r²SCAN run on Cd3Sn2Se3TeS (Cm) finished: calculated band gap = 1.22 eV